Computed values

We ran ωB97M-V//ωB97X-D3(BJ) on the gas-phase dissociation AlMeI⁻ → AlI + CH3⁻ (remark: not checked against measurements) and found that its dissociation energy D_0 is 3.22 eV.
We ran ωB97M-V//ωB97X-D3(BJ) on the gas-phase dissociation RhCp(py)⁺ (rearranged) → Rh(py) + Cp⁺ (py: pyridine) (remark: not checked against measurements) and found that its dissociation energy D_0 is 5.75 eV.
When the Ru(C2H4)⁻ + CO dissociation channel of gas-phase Ru(C2H4)(CO)⁻ is calculated with ωB97M-V//ωB97X-D3(BJ) (remark: not checked against measurements; spin-contaminated), the dissociation energy D_0 is 2.38 eV.
When the gas-phase dissociation InH2Br⁻ → InHBr⁻ + H is calculated with ωB97M-V//ωB97X-D3(BJ) (remark: not checked against measurements), the dissociation energy D_0 is 1.79 eV.
We ran ωB97M-V//ωB97X-D3(BJ) on the gas-phase dissociation Pd(acac)2⁻ → Pd(acac)⁻ + acac (acac: acetylacetonato) (remark: not checked against measurements) and found that its dissociation energy D_0 is 3.66 eV.
We ran ωB97M-V//ωB97X-D3(BJ) on the gas-phase dissociation SnH2(OMe)⁺ → SnH(OMe)⁺ + H (remark: not checked against measurements) and found that its dissociation energy D_0 is 2.77 eV.
When the gas-phase dissociation RhFCl2⁺ → RhCl2⁺ + F is calculated with ωB97M-V//ωB97X-D3(BJ) (remark: not checked against measurements; a ground state's spin is unsure), the dissociation energy D_0 is 2.42 eV.
When the gas-phase reaction TeF2⁻ → TeF + F⁻ is calculated with ωB97M-V//ωB97X-D3(BJ) (remark: not checked against measurements), the dissociation energy D_0 is 2.55 eV.
We ran ωB97M-V//ωB97X-D3(BJ) on the dissociation of gaseous HCHO⁺ into CH2 and O⁺ (remark: not checked against measurements; unsure, as CCSD(T) disagrees) and found that its dissociation energy D_0 is 10.74 eV.
We ran ωB97M-V//ωB97X-D3(BJ) on the gas-phase dissociation TeH(tBu)⁺ → Te(tBu) + H⁺ (remark: not checked against measurements) and found that its dissociation energy D_0 is 8.18 eV.
When the gas-phase dissociation Ir(OAc)2⁻ → Ir(OAc)⁻ (rearranged) + OAc is calculated with ωB97M-V//ωB97X-D3(BJ) (remark: not checked against measurements; a ground state's spin is unsure), the dissociation energy D_0 is 4.53 eV.
We ran ωB97M-V//ωB97X-D3(BJ) on the gas-phase dissociation ZnMe(CF3)⁻ → ZnMe + CF3⁻ (remark: not checked against measurements) and found that its dissociation energy D_0 is 1.60 eV.